Ag5Sn (R32), +3.6% biaxial strain in the (10-10) plane / rVV10 / density of states within about 0.2 eV of the Fermi level 0.261 states/eV per atom
C11b AlCr2, ε_[100] = +2%, uniaxial / DFT (LDA) / density of states within about 0.2 eV of the Fermi level 0.833 states/eV per atom / mean Fermi velocity 2.766 10⁵ m/s / energy relative to the unstrained cell 4.467 meV/atom / uniaxial stress, positive in tension 5.946 GPa
MoN2NbTi2 (Imm2), fixed Ti2VMoN2 cell / DFT-PBEsol / density of states within about 0.2 eV of the Fermi level 0.550 states/eV per atom / Drude plasma energy (mean over directions) 3.067 eV / resistivity times mean free path, ρλ (mean over directions) 16.40 10⁻¹⁶ Ω m²
eta-AuSn4 (Ccce), ε_[100] = -0.8%, uniaxial / DFT-r2SCAN / density of states within about 0.2 eV of the Fermi level 0.399 states/eV per atom / energy relative to the unstrained cell 0.306 meV/atom / uniaxial stress, positive in tension -0.607 GPa
N4Nb2VZr (P3m1), fixed ZrTaNb2N4 cell / OFR2 / density of states within about 0.2 eV of the Fermi level 0.283 states/eV per atom
Ni2Si2TaTi (Amm2) / r2SCAN+rVV10 / density of states within about 0.2 eV of the Fermi level 0.556 states/eV per atom
Al4Ge2LaNi (R-3m), (0001)-plane biaxial strain: -2% / r2SCAN+rVV10 / density of states within about 0.2 eV of the Fermi level 0.193 states/eV per atom / energy relative to the unstrained cell 9.941 meV/atom / mean in-plane stress, positive in tension -4.313 GPa
Cd2InN (P63/mmc) / DFT-PBEsol / density of states within about 0.2 eV of the Fermi level 0.465 states/eV per atom
Fe6GeZn (P4/mmm) / DFT-PBEsol / density of states within about 0.2 eV of the Fermi level 0.561 states/eV per atom / spin polarisation near the Fermi level -0.95 % / largest spin moment on one atom 2.435 μB
Ag4Rh (I4/m) / LDA+SOC / density of states within about 0.2 eV of the Fermi level 0.515 states/eV per atom
CaIrSn (P4/nmm) / optB86b-vdW / density of states within about 0.2 eV of the Fermi level 0.489 states/eV per atom
CHf3N2 (Immm) / OFR2 / density of states within about 0.2 eV of the Fermi level 0.255 states/eV per atom
RuIr5 (Cmmm), +3% biaxial strain in the (001) plane / WC / density of states within about 0.2 eV of the Fermi level 0.945 states/eV per atom
Ca3InO (Pm-3m), P = 6 GPa / DFT (LDA) / density of states within about 0.2 eV of the Fermi level 0.775 states/eV per atom
Ir3SiV2 (P4/mmm) / optB88-vdW / density of states within about 0.2 eV of the Fermi level 0.678 states/eV per atom
Co3RuSc2 (R-3m) / DFT-r2SCAN / density of states within about 0.2 eV of the Fermi level 0.770 states/eV per atom / spin polarisation near the Fermi level -49.48 % / largest spin moment on one atom 1.691 μB
CrCu3 (Pm-3m) / WC (remark: not the ground state) / density of states within about 0.2 eV of the Fermi level 0.528 states/eV per atom / mean Fermi velocity 4.475 10⁵ m/s / spin polarisation near the Fermi level -8.03 % / largest spin moment on one atom 3.450 μB
AsPdRh (F-43m), fixed RhNiAs cell / AM05 / density of states within about 0.2 eV of the Fermi level 0.514 states/eV per atom / mean Fermi velocity 4.655 10⁵ m/s
SbSc2Sn (R-3m) / mBEEF / density of states within about 0.2 eV of the Fermi level 0.396 states/eV per atom / mean Fermi velocity 5.871 10⁵ m/s
CuPtTi (P4/nmm) / DFT-PBEsol / density of states within about 0.2 eV of the Fermi level 0.413 states/eV per atom
Ni5SbTi (P4/mmm), fixed TiPd5Sb cell / SG4 / density of states within about 0.2 eV of the Fermi level 0.622 states/eV per atom
Cl2MnO2Sr2 (I4/mmm), ε_[001] = -0.8%, uniaxial / PBEsol+SOC / density of states within about 0.2 eV of the Fermi level 0.302 states/eV per atom / largest spin moment on one atom 4.078 μB / largest orbital moment on one atom, in size 0.008 μB
CuNiTi4 (P4/mmm) / r2SCAN+rVV10 / density of states within about 0.2 eV of the Fermi level 0.626 states/eV per atom
Ge2In3RhZr3 (P-62m) / HSEsol+SOC / density of states within about 0.2 eV of the Fermi level 0.565 states/eV per atom
Ir2YZn (R3m), fixed YCo2Zn cell / DFT-r2SCAN / density of states within about 0.2 eV of the Fermi level 0.885 states/eV per atom / mean Fermi velocity 2.759 10⁵ m/s
Ag2GaInTi2 (P-6m2) / DFT-PBEsol / density of states within about 0.2 eV of the Fermi level 0.910 states/eV per atom / shear modulus (Hill average) 53.22 GPa / Young's modulus (Hill average) 138.8 GPa / elastic constant C11 211.5 GPa / elastic constant C12 106.1 GPa / elastic constant C13 62.73 GPa
B4NiW3 (Cm) / DFT-r2SCAN / density of states within about 0.2 eV of the Fermi level 0.340 states/eV per atom
Cu3S4Sb (P-43m), ε_[111] = -2.4%, uniaxial / optB88-vdW / density of states within about 0.2 eV of the Fermi level 0.402 states/eV per atom / energy relative to the unstrained cell 2.537 meV/atom / uniaxial stress, positive in tension -1.563 GPa
HV2 (C222), fixed Ta2H cell / DFT-r2SCAN / density of states within about 0.2 eV of the Fermi level 0.862 states/eV per atom / mean Fermi velocity 2.445 10⁵ m/s / Drude plasma energy (mean over directions) 3.626 eV / resistivity times mean free path, ρλ (mean over directions) 11.49 10⁻¹⁶ Ω m²
Al4HfTa2 (I4/mmm) / DFT-r2SCAN (remark: doubtful: the average over energy may be far from the value at the Fermi level itself, and can even change the other way) / density of states within about 0.2 eV of the Fermi level 0.301 states/eV per atom
Cu5NiPt2 (I4/mmm), ε_biax = +2% in the (100) plane, all other strains zero / HSEsol (remark: doubtful: the average over energy may be far from the value at the Fermi level itself, and can even change the other way) / density of states within about 0.2 eV of the Fermi level 0.356 states/eV per atom
2H-Se2Ta (P6_3/mmc), ε_[1-100] = -1.6%, uniaxial / SCAN / density of states within about 0.2 eV of the Fermi level 0.775 states/eV per atom